Computed values

Ni4Zn [I4/m], (110) surface, 3.9 Å film by PBEsol+SOC → γ_surf 2.8 J m-2
W2MoS4Te2 [Cm], 2D sheet, 2 layers by r2SCAN+rVV10 → calculated direct gap Eg,dir 0.726 eV
ordered PtSe1.2Te0.8 [P-3m1], Nb-on-Pt substitution (Nb_Pt) (next to 3 Se and 3 Te), 1 in 20 by HSE06+D3(BJ) → DOS within ~0.4 eV of EF 0.268 states/eV per atom
InGa3S6 [P1] by HSE06 hybrid DFT → calculated bandgap energy 2.9 eV